* Cu2SnTe3 (copper tin telluride) (#44), (101)-oriented surface: r²SCAN+rVV10 E_surf 0.4 J/m^2
* CaAuIn intermetallic (#62), (112)-oriented surface: r²SCAN E_surf 0.8 J/m^2
* KNbF6 (potassium niobium fluoride) (#132), (110)-oriented surface: r²SCAN E_surf 0.2 J/m^2
* ordered ZnSe0.75S0.25 (110) surface (#215): r²SCAN E_surf 0.5 J/m^2
* Y3Cu4Si4 (yttrium copper silicide) (#71), (114)-oriented surface: r²SCAN E_surf 1.5 J/m^2
* ZnGa2O4 spinel (311) surface: r²SCAN (remark: may be polar) E_surf 1.6 J/m^2
* BaIn6Sn intermetallic (#123), (102)-oriented surface: r²SCAN (remark: perhaps lowered by a distortion) E_surf 0.5 J/m^2
* YFe2Si2 (yttrium iron silicide) (#139), (103)-oriented surface: r²SCAN E_surf 1.6 J/m^2
* BaSnS3 (barium tin sulfide) (#62), (111)-oriented surface: r²SCAN+rVV10 E_surf 0.6 J/m^2
* TiW intermetallic (#65), (010)-oriented surface: r²SCAN E_surf 2.5 J/m^2
* Nb2V intermetallic (#139), (100)-oriented surface: r²SCAN E_surf 2.4 J/m^2
* Hf3NiC (hafnium nickel carbide) (#63), (130)-oriented surface, NSP calculation: r²SCAN E_surf 2.1 J/m^2
* In2Ge2O7 (Fd-3m), (111) surface: r²SCAN (remark: may be polar) E_surf 1.6 J/m^2
* TiMo5 intermetallic (#12), (111)-oriented surface: r²SCAN E_surf 3.1 J/m^2
* Ni3FeS4 (nickel iron sulfide) (#215), (110)-oriented surface: r²SCAN E_surf 0.7 J/m^2
* Zr3GaN (Cmcm), (001) surface: r²SCAN E_surf 2.1 J/m^2